r²SCAN run on Al6Ga2Hf (No. 12) finished: average net Bader charge per Hf atom = 0.96 e, average net Bader charge per Ga atom = -0.87 e, average net Bader charge per Al atom = 0.13 e
r2SCAN+rVV10 run on Sc2YTe4 (No. 63) finished: average net Bader charge per Y atom = 1.84 e, average net Bader charge per Sc atom = 1.62 e, average net Bader charge per Te atom = -1.27 e
r2SCAN+rVV10 run on Pd2PaKSb2 (No. 164) finished: average net Bader charge per K atom = 0.77 e, average net Bader charge per Pa atom = 1.80 e, average net Bader charge per Pd atom = -0.77 e, average net Bader charge per Sb atom = -0.51 e
r2SCAN+rVV10 run on SnMgPbBr6 (No. 102) finished: average net Bader charge per Pb atom = 1.23 e, average net Bader charge per Mg atom = 1.72 e, average net Bader charge per Sn atom = 1.23 e, average net Bader charge per Br atom = -0.70 e
r²SCAN run on InLaTeO6 (No. 149) finished: average net Bader charge per La atom = 2.31 e, average net Bader charge per In atom = 1.98 e, average net Bader charge per Te atom = 3.43 e, average net Bader charge per O atom = -1.29 e
r²SCAN run on Zn3Mg2Sr2 (No. 12) finished: average net Bader charge per Sr atom = 1.25 e, average net Bader charge per Mg atom = 1.13 e, average net Bader charge per Zn atom = -1.59 e
r²SCAN run on Sn3Ti5As (No. 193) finished: average net Bader charge per Ti atom = 1.12 e, average net Bader charge per Sn atom = -1.43 e, average net Bader charge per As atom = -1.31 e
r2SCAN+rVV10 run on Ba2Ag2HfSe5 (C2/m) finished: average net Bader charge per Ag atom = 0.28 e, average net Bader charge per Ba atom = 1.43 e, average net Bader charge per Hf atom = 2.11 e, average net Bader charge per Se atom = -1.11 e
r²SCAN run on LuB4 (No. 127) finished: average net Bader charge per Lu atom = 1.78 e, average net Bader charge per B atom = -0.45 e
r2SCAN+U run on MnNa2Si2O6 (No. 58) finished: average net Bader charge per Na atom = 0.89 e, average net Bader charge per Mn atom = 1.57 e, average net Bader charge per Si atom = 3.32 e, average net Bader charge per O atom = -1.67 e
r²SCAN run on Zr2CrPt9 (P4/mmm) finished: average net Bader charge per Zr atom = 1.95 e, average net Bader charge per Cr atom = 1.14 e, average net Bader charge per Pt atom = -0.56 e
r2SCAN+rVV10 run on In5AgTe8 (No. 111) finished: average net Bader charge per Ag atom = 0.11 e, average net Bader charge per In atom = 0.80 e, average net Bader charge per Te atom = -0.51 e
r2SCAN+U+rVV10 run on Cr2Tl3RbCl9 (No. 164) finished: average net Bader charge per Rb atom = 0.88 e, average net Bader charge per Tl atom = 0.79 e, average net Bader charge per Cr atom = 1.54 e, average net Bader charge per Cl atom = -0.70 e
r²SCAN run on MgMnPt2 (P4/mmm) finished: average net Bader charge per Mg atom = 1.63 e, average net Bader charge per Mn atom = 0.91 e, average net Bader charge per Pt atom = -1.27 e
r²SCAN run on Ga6InY12 (No. 204) finished: average net Bader charge per Y atom = 1.26 e, average net Bader charge per In atom = -2.66 e, average net Bader charge per Ga atom = -1.89 e
r²SCAN run on CrYS3 (No. 62) finished: average net Bader charge per Y atom = 2.04 e, average net Bader charge per Cr atom = 1.39 e, average net Bader charge per S atom = -1.14 e
r2SCAN+rVV10 run on Ta2CSeS (No. 156) finished: average net Bader charge per Ta atom = 1.86 e, average net Bader charge per C atom = -2.04 e, average net Bader charge per Se atom = -0.74 e, average net Bader charge per S atom = -0.94 e
r2SCAN+rVV10 run on HfCs2Se3 (No. 63) finished: average net Bader charge per Cs atom = 0.80 e, average net Bader charge per Hf atom = 2.02 e, average net Bader charge per Se atom = -1.21 e
r²SCAN run on Ni3Zr2Sc (No. 123) finished: average net Bader charge per Sc atom = 1.49 e, average net Bader charge per Zr atom = 1.39 e, average net Bader charge per Ni atom = -1.43 e
r2SCAN+rVV10 run on TaOI2 (No. 12) finished: average net Bader charge per Ta atom = 2.06 e, average net Bader charge per O atom = -1.22 e, average net Bader charge per I atom = -0.42 e
r2SCAN+rVV10 run on PuBrCl3 (Cmcm) finished: average net Bader charge per Pu atom = 2.19 e, average net Bader charge per Br atom = -0.45 e, average net Bader charge per Cl atom = -0.58 e
r²SCAN run on AcAsO (No. 63) finished: average net Bader charge per Ac atom = 2.14 e, average net Bader charge per As atom = -0.69 e, average net Bader charge per O atom = -1.45 e
r²SCAN run on Cs2HgPdF6 (I4/mmm) finished: average net Bader charge per Cs atom = 0.93 e, average net Bader charge per Hg atom = 1.28 e, average net Bader charge per Pd atom = 1.13 e, average net Bader charge per F atom = -0.71 e
r2SCAN+rVV10 run on KTl2CdCl5 (Immm) finished: average net Bader charge per K atom = 0.91 e, average net Bader charge per Tl atom = 0.75 e, average net Bader charge per Cd atom = 1.21 e, average net Bader charge per Cl atom = -0.72 e